Simulation summary

With r2SCAN+rVV10, we obtain for MgPtTe (F-43m) an atomic volume of 21.1 Å³/atom.

With r2SCAN+rVV10, we obtain for Cd2SiO4 (Fddd) a density of 6.08 g cm⁻³ and an E_coh of 4.81 eV/atom.

Calculations on AgFe3Se5 (P1) with r²SCAN yield a largest atomic magnetic moment of 3.45 μB, a saturation magnetization of 0.00 T and an energy gain of the FM state over the most stable alternative spin configuration of -462 meV per magnetic atom.

Calculations on Li4Cr2H13 (C2/m) with r²SCAN yield a formation energy per atom of -0.17 eV/atom.

Calculations on Bi2PtO2S2 (Immm) with HSE yield a magnetization M of 0.00 Bohr magnetons per atom.

With r²SCAN, we obtain for MnBe4Si (F-43m) a density of 3.84 g cm⁻³, an E_coh of 3.94 eV/atom and a N(E_F) of 0.42 per eV per atom.

With PBE+U, we obtain for KNiRuO4 (P-1) a largest atomic magnetic moment of 1.65 μB, a saturation magnetization of 0.00 T and an energy gain of the FM state over the most stable alternative spin configuration of -169 meV per magnetic atom.

With r²SCAN, we obtain for TiFe2P2 (I4/mmm) a compression modulus of 223 GPa.